## Pb2TiSnO6 [R3, No. 146], neutral vacancy on the Pb sublattice (site 2 of 2), 30-atom cell, from the pure elements
MACE-MPA-0 (machine-learned potential) results
formation energy: 4.55 eV

## FrRuF6 [R-3m], neutral Cu interstitial, 24-atom cell, from the pure elements
DFT (PBEsol) results
formation energy: 0.92 eV

## Y6Au5Sn [Cmmm], neutral Y vacancy (next to 7 Au, 1 Sn and 6 Y), 36-atom cell, from the pure elements
rev-vdW-DF2 results
remark: doubtful: it includes the strain energy of another functional's geometry
formation energy: 1.67 eV

## TaMo3Se7Te [Cm, No. 8], neutral vacancy on the Se sublattice (site 3 of 7), 24-atom cell, from the pure elements
rVV10 results
remark: doubtful: it relaxed to a cell whose proportions differ from the given one's by over 8%
formation energy: 2.80 eV

## SiSn [Imm2, No. 44], neutral vacancy on the Sn sublattice (site 3 of 5), 30-atom cell, Sn-rich
vdW-DF-cx results
remark: doubtful: it includes the strain energy of another functional's geometry
formation energy: 1.71 eV

## Sb2SeTe2 [Pnma, No. 62], neutral vacancy on the Sb sublattice (2-fold site), 40-atom cell, from the pure elements
PET-OMat-S (machine-learned potential) results
formation energy: 1.69 eV

## MgIn2VO6 [R3, No. 146], neutral Mg-on-In antisite defect (site 2 of 2), 40-atom cell, from the pure elements
BLYP results
remark: doubtful: it includes the strain energy of another functional's geometry
formation energy: -3.46 eV

## LaRuSn [C2/m, No. 12], neutral native Ru interstitial, 36-atom cell, from the pure elements
rev-vdW-DF2 results
remark: doubtful: it includes the strain energy of another functional's geometry
formation energy: 2.23 eV

## Ta3Ru2Al [P4/mmm, No. 123], neutral vacancy on the Al sublattice, 24-atom cell, from the pure elements
PET-OMat-S (machine-learned potential) results
formation energy: 2.76 eV

## K2Mn3S4 [P2/c, No. 13], neutral H interstitial defect, 36-atom cell, from the pure elements
TM results
remark: not the ground state; doubtful: it includes the strain energy of another functional's geometry
formation energy: 0.27 eV

## VMo5Ge2 [P-4m2, No. 115], neutral O interstitial defect, 32-atom cell, from the pure elements
BEEF-vdW results
remark: doubtful: it includes the strain energy of another functional's geometry
formation energy: 1.32 eV

## ScAl4N5 [I-4m2, No. 119], neutral vacancy on the Sc sublattice, 50-atom cell, from the pure elements
r2SCAN meta-GGA results
formation energy: 8.68 eV